Simulation summary

CaPt4Ge2 (space group P42/mnm), neutral Ge interstitial, 28-atom cell by DFT (PBEsol) → DOS near EF (about ±0.4 eV) 0.388 states/eV per atom